DFT results

DFT (PBEsol) run on (213)-oriented tetragonal OsSi3Y surface in #107 finished: surface energy per unit area = 1.69 J/m^2
DFT (r2SCAN) run on Na6LaBi3 in R-3m, (0001) surface (remark: may be polar) finished: surface energy per unit area = 0.36 J/m^2
r2SCAN+rVV10 run on CsGeH3 in R3m, (13-41) surface finished: surface energy per unit area = 0.24 J/m^2
DFT (r2SCAN) run on (010)-oriented monoclinic O12Sr4Ta3V surface in #12 finished: surface energy per unit area = 1.28 J/m^2
DFT (r2SCAN) run on (100)-oriented monoclinic O4Rb4Sn surface in #14 finished: surface energy per unit area = 0.24 J/m^2
DFT (r2SCAN) run on Ca3N2 in R-3c, (11-20) surface finished: surface energy per unit area = 1.07 J/m^2
DFT (r2SCAN) run on (301)-oriented tetragonal B2O4Zn surface in #82 finished: surface energy per unit area = 1.30 J/m^2
r2SCAN+rVV10 run on (10-12)-oriented trigonal MoTc surface in #164 finished: surface energy per unit area = 3.21 J/m^2
r2SCAN+rVV10 run on (100)-oriented orthorhombic KTeTl surface in #62 finished: surface energy per unit area = 0.32 J/m^2
r2SCAN+rVV10 run on (100)-oriented orthorhombic O2Sb2Sr5 surface in #46 finished: surface energy per unit area = 0.62 J/m^2
r2SCAN+rVV10 run on Cs2Si2Te5 in P213, (201) surface (remark: perhaps lowered by a distortion) finished: surface energy per unit area = 0.24 J/m^2
DFT (r2SCAN) run on (10-10)-oriented D019 Ni3Zr surface in #194, no spin finished: surface energy per unit area = 2.29 J/m^2
r2SCAN+rVV10 run on (10-10)-oriented hexagonal ordered InAs0.25P0.75 surface in #186 finished: surface energy per unit area = 0.69 J/m^2
DFT (r2SCAN) run on YMg4Zr3 in Im-3m, (100) surface finished: surface energy per unit area = 1.24 J/m^2
r2SCAN+rVV10 run on (0001)-oriented trigonal As2GaGeLiSi4 surface in #156 finished: surface energy per unit area = 0.34 J/m^2
DFT (r2SCAN) run on SiP in I4/m, (310) surface finished: surface energy per unit area = 0.94 J/m^2
DFT (r2SCAN) run on (01-11)-oriented trigonal Mo2CH surface in #164 finished: surface energy per unit area = 0.68 J/m^2
r2SCAN+rVV10 run on HgZn2SbI3 in Pmm2, (100) surface finished: surface energy per unit area = 0.21 J/m^2
DFT (PBEsol) run on MoBeSi in Fdd2, (012) surface finished: surface energy per unit area = 2.40 J/m^2
DFT (r2SCAN) run on (031)-oriented orthorhombic Ag2Hg surface in #71 finished: surface energy per unit area = 0.72 J/m^2
DFT (LDA) run on (111)-oriented cubic CoTeTi surface in #216, no spin finished: surface energy per unit area = 0.81 J/m^2
DFT (r2SCAN) run on (010)-oriented orthorhombic B6LaLuW surface in #55 finished: surface energy per unit area = 1.90 J/m^2
DFT (r2SCAN) run on (31-1)-oriented monoclinic ordered Hf0.5Ti0.5Ta2O4N2 surface in #4 finished: surface energy per unit area = 1.35 J/m^2
DFT (r2SCAN) run on GaSiPN4 in I212121, (110) surface (remark: may be polar) finished: surface energy per unit area = 2.40 J/m^2